Computed values

hydroxylated (11̄02) surface of α-Al₂O₃ with OH coverages of 4.1 nm⁻² (terminal) and 4.1 nm⁻² (bridging), Si atom (in ClH2Si; bonded to 2 H and Cl, and to O of the surface) of reacted SiH2Cl2 (split into ClH2Si (on O) and Cl (on Al)), surface concentration Γ = 0.82 nm⁻² / PBEsol ΔSCF on r²SCAN+rVV10 geometries (remark: not checked against measurements; other products may be lower) / core-level Si 2p3/2 binding-energy shift (relative to Si bonded to 2 H and 2 Cl in gaseous SiH2Cl2) -0.75 eV
SiO₂(101) (α-cristobalite, 4.9 single silanols/nm²), band of the free O-H stretch of hydrogen-bonded OH2 bonded to Mg (one mode per cell) at the reacting site before the step Mg-O-H* + HfCl4 → Mg-O-HfCl3* + HCl (earlier: MgCp2 binds at O-H and loses Cp as CpH, then H2O replaces the grafted group's Cp with OH, releasing CpH), simulation cell of 1.6 nm² / rev-vdW-DF2 (remark: not checked against measurements; other bonds also changed, which the equation doesn't show) / infrared intensity (per cell, field normal to the surface) 34 km/mol
Pca2₁ ZrO₂ with 12.5% Al on cation sites, compensated by vacancies on 3.12% of O sites, (001) growth plane, -2% biaxial strain, disorder represented by a single quasi-random Zr₂₈Al₄O₆₂ supercell / r2SCAN meta-GGA (remark: not checked against measurements; the polar phase is strongly distorted) / lattice constant a 5.162 Å / lattice constant b 4.936 Å / lattice constant c 5.135 Å
LiNbO3-type LiTaO₃, Mn-for-Ta substitution / DD-RSH-CAM (remark: this charge state isn't settled) / distance from the Mn atom to its nearest neighbour, O (charge +2) 1.84 Å / displacement of the Mn atom from the lattice site (charge +2) 0.27 Å / distance from the Mn atom to its nearest neighbour, O (charge +1) 1.84 Å / displacement of the Mn atom from the lattice site (charge +1) 0.23 Å / distance from the Mn atom to its nearest neighbour, O (charge 0) 1.85 Å / displacement of the Mn atom from the lattice site (charge 0) 0.17 Å
w-AlN, complex formed by a Ca-for-Al substitution and a Zr-for-Al substitution, charge +1, spin 1/2, about C1 symmetry, nucleus: Ca with 5 N at 2.16 to 2.76 Å, part of the defect, 2.19 Å from the atom with the most spin / PBEsol on HSE06 geometries (remark: the sign means little, as η is near 1) / quadrupole coupling eQVzz/h of ⁴³Ca 2.74 MHz
SiO₂/Si(001) at 1.5% biaxial tensile strain, Si atom (bonded to 1 O at 1.66 Å and 3 Si at 2.34 to 2.39 Å; 2.4 Å from the defect's centre; 3.5 Å into the Si from the interface) at a Si vacancy (charge +2; 2.1 Å into the Si from the interface) in a stack / r²SCAN ΔSCF on HSE06 geometries (remark: atoms' shifts narrowly missed their lab check; one small model of the interface; atoms move off their sites; the frozen core made Si's shifts 12% too large in test molecules) / core-level Si 2p binding-energy shift (relative to the same atom without the defect) 1.52 eV
bare diamond(100)-(2×1) with unbuckled dimers, etch step CHF3(g) → CF2 (near the surface, with no covalent bond to it) + F (on 1 C) + H (on 1 C) (CHF3 breaking its C-F bond), in-plane cell area of 1.01 nm² / transition-state theory on RPBE//r²SCAN+rVV10 (remark: not checked against measurements; its electronic state is in doubt; other bonds change too; r2SCAN+rVV10's magnetism here may be an artefact) / log10 of the rate of crossing the barrier in s⁻¹ (from the gas at 1 Torr, per free site, 25 °C) -30.8 / log10 of the rate of crossing the barrier in s⁻¹ (from the gas at 1 Torr, per free site, 250 °C) -16.8 / log10 of the rate of crossing the barrier in s⁻¹ (from the gas at 1 Torr, per free site, 600 °C) -9.1
LaAlO₃ (amorphous), reaction La-O + HCl → La-Cl + H-O of one molecule with one La-O bond, representative La–O bond of 2.43 Å, attacked La 8-coordinated by O, leaving O bonded to 4 La at 103°, 105° and 110° to the bond, pristine glass before the molecule arrives / r²SCAN+rVV10 (remark: a learned potential made the glass) / Bader charge of the attacked La 2.14 e / Bader charge of the leaving O -1.35 e
amorphous In-Zn-O with In:Zn = 2:1, O atom (bonded to 3 In at 2.08 to 2.14 Å), defect-free, melt-quenched sample 4 / r2SCAN meta-GGA (remark: such values missed their lab check; a learned potential made the glass) / quadrupole coupling C_Q of ¹⁷O 5.46 MHz / field-gradient asymmetry η 0.70
(CH₃)₂NNH₂* dissociation to CH₃N(CH₂)NH₂* and H* on the PhEt-covered Mo(110) surface (1.7 PhEt/nm²), 1.75 nm² cell, PhEt: ethylbenzene / harmonic transition-state theory on optB88-vdW//rev-vdW-DF2 (remark: the same calculation in rev-vdW-DF2 missed its lab check on clean surfaces' barriers; the search may have missed a lower arrangement of the layer; may be too fast, as any rise to the separated fragments isn't counted) / log10 of the forward rate constant in s⁻¹ (200 °C) 9.4 / log10 of the forward rate constant in s⁻¹ (300 °C) 10.0 / log10 of the forward rate constant in s⁻¹ (400 °C) 10.4
ZnO (P63mc) at a doping level of 2.6×10²¹ cm⁻³ (6.25% substitution of Zn by Hf), ordered array of charge-neutral dopants, undoped r2SCAN cell parameters, dopant point group 3m / r2SCAN meta-GGA (remark: not checked against measurements; another form is close in energy, and other methods may prefer it) / lattice strain along c if the cell were freed 0.288 % / lattice strain perpendicular to c if the cell were freed 1.656 % / linear lattice strain per dopant density 4.54 Å³ / calculated change in the band gap from the dopants' lattice strain alone -0.037 eV
pristine Si(001)(2×1), band of the Si-H stretch of SiH bonded to Ge and two Si (one mode per cell) at the reacting site after the step SiHCl3(g) → SiCl3* + H* (at the two atoms of one dimer (bare Si and bare Ge)), simulation cell of 2.4 nm² / DFT (PBEsol) (remark: not checked against measurements; the product may have lower forms; rough, from few k-points) / infrared intensity (per cell, summed over both in-plane directions) 8.6 km/mol
orthorhombic (Pca2_1) Hf₀.₅Zr₀.₅O₂(111) ferroelectric capacitor with Ru(0001) electrodes at zero bias, 6 cation planes thick, ordered alloy, hcp Ru strained to fit the film, abrupt single-domain model, polarization counted from cubic fluorite, with W in place of the metal of the electrode's first plane at its top interface, polarized away from the top interface, at the interface that the polarization points toward / r²SCAN+rVV10 (remark: not checked against measurements) / areal density of contacts from the film's Hf to the electrode's Ru 13.3 per nm² / shortest length of contacts from the film's Hf to the electrode's Ru 2.96 Å / mean length of contacts from the film's Hf to the electrode's Ru 3.27 Å
Ru-Ti compound RuTi (space group Pm3̄m), dissolved Nb, chemical potentials bounded by the elemental phases or spontaneous vacancy formation, competing compounds not considered / RPBE on r²SCAN geometries (remark: the same calculation in r2SCAN missed its lab check) / equilibrium activation energy of diffusion by Ti vacancies, from its most stable site (Ru-rich) 4.57 eV / equilibrium activation energy of diffusion by Ti vacancies, from its most stable site (Ti-rich) 6.84 eV
reaction Rh(hfac)(CO)2* + H* → Rh(CO)2* + Hhfac* on Rh(211), Hhfac: hexafluoroacetylacetone (enol), hfac: hexafluoroacetylacetonate / rev-vdW-DF2 (remark: this method puts whole depositions too far uphill) / reaction energy (each species adsorbed separately) -0.34 eV
reaction Al(CH3)2Cl* → Al(CH3)Cl* + CH3* on Al-terminated RuAl(100) precovered with 3.1 (Cp) per nm², A = 1.61 nm² / harmonic transition-state theory on rev-vdW-DF2 (remark: this method missed its lab check on clean surfaces' barriers; the saddle has no imaginary mode on a rigid slab; any barrier to entering the layer is left out; may be too fast, as any rise to the separated fragments isn't counted) / log10 of the reaction probability per collision from the gas (300 °C, if the layer doesn't block it) -9.6
cubic Y₂O₃, complex formed by an Al-for-Y substitution and a Si-for-Y substitution, charge 0, spin 1/2, on the Y site with 6 O at a mean 2.28 Å and the Y site with 6 O at a mean 2.28 Å, about C1 symmetry, nucleus: Al with 5 O at 1.84 to 2.08 Å, part of the defect, 5.55 Å from the atom with the most spin / HSE06 hybrid DFT (remark: this charge is never the stable one; the isotropic part lacks core polarization) / isotropic ²⁷Al hyperfine coupling a 1.92 MHz / axial ²⁷Al hyperfine coupling b (A∥ = a + 2b) 0.07 MHz
polar orthorhombic HfO₂ (space group Pca2₁), complex formed by a Si-for-Hf substitution and a Zr-for-Hf substitution, charge +1, spin 1/2, about C1 symmetry, nucleus: Hf with 7 O at 2.01 to 2.48 Å, 2.48 Å from the atom with the most spin / HSE06 hybrid DFT (remark: the electron may be partly the host's own) / net spin on the atom (in its Voronoi cell) -0.004 electrons / net d spin on the atom (in its PAW sphere) -0.003 electrons
amorphous In-Ga-Zn oxide (In:Ga:Zn = 1:1:4), In atom (with a share of the trapped electrons; neighbours O at 2.04, 2.10 and 2.16 Å; nearest metal In at 2.77 Å; 2.69 Å from the defect) at interstitial H (charge -1; as a hydroxyl; nearest metals Zn at 2.5 Å, Zn at 2.5 Å, In at 2.7 Å, Zn at 2.7 Å and Zn at 2.8 Å) / r2SCAN meta-GGA (remark: a learned potential made the glass; metals trap two of the electrons, and in HSE06 such forms are almost never as stable as charge +1; includes a lasting rearrangement of the glass) / gain of s electrons in the atom's sphere (relative to the same atom without the defect) 0.14
rutile SnO₂, Ag interstitial, lowest-energy structure on the migration pathway / HSE06 hybrid DFT (remark: not checked against measurements) / relaxation volume (charge +2, Fermi level at the valence band top) 14.8 Å³ / relaxation volume (charge +2, Fermi level at the conduction band bottom) 32.4 Å³
monoclinic ZrO₂ (space group P2₁/c), complex formed by a Ga-for-Zr substitution and a N-for-O substitution, C1-symmetric defect at the 3-fold O site, q = +3 / RPBE at r²SCAN's lattice / bond length N-O (the shortest at the defect) 1.309 Å
Si₀.₅Ge₀.₅(100)-p(2×2) (clean, asymmetric-dimer model), I atom (bonded to Si) of intact adsorbed SiH2I2, surface concentration Γ = 0.82 nm⁻² / r²SCAN+rVV10 (remark: one random arrangement of the alloy; at best metastable, as a reacted form is lower) / bond length I-Si 2.43 Å / height above the adsorbate-free surface's top heavy atom 3.6 Å
(111) surface of iridium with 25% of its fcc hollows occupied by oxygen in a 2×2 superstructure, surface O atom (bonded to Ir, and to C of the adsorbate; 0.7 Å above the adsorbate-free surface's top heavy atom) beside reacted Co(CO)3(NO) (split into C2CoNO3 (on Ir) and CO (on Ir and O)), surface concentration Γ = 0.98 nm⁻² / r²SCAN+rVV10 (remark: other products may be lower) / bond length O-Ir 2.06 Å / bond length O-C (to the adsorbate) 1.28 Å
a-Ga₂O₃, Ga atom (with a share of the trapped electrons; neighbours O at 1.91, 2.03, 2.05 and 2.19 Å; nearest metal Ga at 2.51 Å; 1.6 Å from the defect) at an O vacancy (charge 0; the missing O was bonded to 3 Ga; nearest metals Ga at 1.6 Å, Ga at 1.6 Å, Ga at 2.7 Å, Ga at 3.1 Å and Ga at 3.6 Å) / r2SCAN meta-GGA (remark: a learned potential made the glass) / gain of s electrons in the atom's sphere (relative to the same atom without the defect) 0.12